Formula & Space group & System & Theory & Remark & Result \\
\hline
single Si atom adsorbed on clean orthorhombic NiSi(010) (Pnma axes, b shortest) & - & - & transition-state theory on RPBE with r²SCAN+rVV10's prefactor & the same calculation in r2SCAN+rVV10 missed its lab check on barriers; the thin slab distorts; the surface is metastable, as it has a lower form & rate constant k_hop(25 °C) per path, second easiest direction 2.3e-08 s⁻¹; rate constant k_hop(100 °C) per path, second easiest direction 0.00031 s⁻¹; rate constant k_hop(250 °C) per path, second easiest direction 16 s⁻¹; rate constant k_hop(400 °C) per path, second easiest direction 6400 s⁻¹ \\
wurtzite gallium nitride & P63mc, hexagonal & (F_N + B_Ga) complex, charge 0, atom: N with 1 B at 1.61 Å and 3 Ga at 1.95 to 2.01 Å, 1.6 Å from the defect & HSE06 ΔSCF on r²SCAN geometries & such values missed their lab check & N 1s core-level shift relative to the perfect crystal 0.23 eV \\
reaction Ir(EtCp)(cod)* → Ir(cod)* + (EtCp)* on Al/Ir-terminated IrAl(110) & - & cod: 1,5-cyclooctadiene & r²SCAN+rVV10//rev-vdW-DF2 & this method puts whole depositions too far uphill & reaction energy for separately adsorbed reactants and products -2.22 eV \\
dititanium nitride & P42/mnm, tetragonal & Ru_N defect & PBEsol on r²SCAN geometries & not checked against measurements & defect formation energy of dissolved Ru, chemical potentials set by bulk Ru and N2 7.57 eV \\
hawleyite (cadmium sulphide) & - & Ru_i defect & DFT-r2SCAN & - & nearest-neighbour Ru–S distance, charge state +3 2.42 Å; nearest-neighbour Ru–S distance, charge state +2 2.42 Å; nearest-neighbour Ru–S distance, charge state +1 2.51 Å; nearest-neighbour Ru–S distance, charge state 0 2.29 Å \\
monoclinic (P21/c) ZrO2 with La on 3.12% of the cation sites and Nb on 3.12% of the cation sites & - & stress-free, one quasi-random Zr30LaNbO64 cell & HSE06 on r²SCAN+rVV10 geometries & not checked against measurements & energy referenced to the polar Pca21 structure -50.6 meV per formula unit \\
the reaction cyclo[CCH2CH2CHCHCHCH2CH]* → cyclo[CCCH2CH2CHCHCHCH2]* + H* on Rh(211) & - & - & RPBE//rev-vdW-DF2 & - & forward barrier Ea,fwd, referenced to the adsorbed reactant 0.65 eV \\
the gas-phase dissociative ionization e⁻ + CF2Cl2 → CFCl2 + F⁺ + 2 e⁻ & - & - & r²SCAN-D4//ωB97X-D3(BJ) & - & thermodynamic threshold (T = 0 K) 22.27 eV \\
amorphous InGaZnO4 of low density (5.53 g/cm³) & - & O atom (bonded to 3 Ga; 1.74 Å from the defect) at interstitial H (charge -1; as a hydroxyl; nearest metals Ga at 2.4 Å, In at 2.6 Å, In at 2.7 Å, Ga at 2.7 Å and Ga at 2.9 Å) & DFT-r2SCAN & not checked against measurements; a learned potential made the glass; metals trap two of the electrons, and in HSE06 such forms are almost never as stable as charge +1; without the cell's charged background, about 0.2 eV higher per unit of positive charge; with the core hole its sign may differ & initial-state O 1s binding energy relative to the average for oxygen in the defect-free film 0.23 eV; O 1s BE shift (initial state only, same atom, defective minus pristine) -0.17 eV \\
amorphous Al2O3 with one added K atom & - & electron chemical potential at midgap & PBEsol on r²SCAN geometries & not checked against measurements; a learned potential made the glass & energetically favoured charge state 1 e \\
cleavage of SiF3CH3* into CH3* and SiF3* on PtSi(011) terminated by Si (axis convention b < a < c) & - & - & harmonic transition-state theory on r²SCAN+rVV10//rev-vdW-DF2 & the same calculation in rev-vdW-DF2 missed its lab check on barriers & log10 of the forward rate constant in s⁻¹ at 200 °C -4.7; log10 of the forward rate constant in s⁻¹ at 300 °C -1.8; log10 of the forward rate constant in s⁻¹ at 400 °C 0.2; log10(k_rev/s⁻¹) at 300 °C, per site at unit coverages -13.0; log10 of the reactive sticking probability at 300 °C -14.6 \\
cobalt & Fm-3m, cubic & free-standing 0.73 nm diameter [100] nanowire, 14 atoms per unit cell & RPBE on rescaled PBEsol geometries & not checked against measurements & energy per atom relative to the bulk crystal at 0 K 0.878 eV per atom; excess energy normalized by the nominal surface area at 0 K 2.36 J/m² \\
the gas-phase dissociation VCl3(SH) → VCl2(SH) + Cl & - & - & ωB97M-V//ωB97X-D3(BJ) & not checked against measurements; unsure, as CCSD(T) disagrees & D_0 2.99 eV \\
Nb(110) with 3.3 F per nm² on its terrace & - & etch step *NbO + *F → NbOF(g) (the Nb is an adatom, and takes F from the terrace), 1.23 nm² cell & RPBE//r²SCAN+rVV10 & not checked against measurements; the open-shell product is less sure & energy to desorb the gaseous product 3.54 eV; product desorption energy, starting from its lowest-energy adsorption mode found 3.94 eV \\
elementary step ZnCl2* + * → ZnCl* + Cl* on Cu(111) & - & - & RPBE//rev-vdW-DF2 & the saddle is mainly another motion than the bond's breaking; the top lies below the separated reactants or products & forward barrier Ea,fwd, referenced to the adsorbed reactant -0.15 eV; transition-state energy relative to the gas-phase reactant -0.40 eV \\
layered hexagonal (held flat) Al0.67Sc0.33N with Ga on 16.7% of the cation sites & - & stress-free, one quasi-random Al24Sc16Ga8N48 cell & r²SCAN+rVV10 & - & unit-cell dimension a 3.434 Å; unit-cell parameter c 4.346 Å \\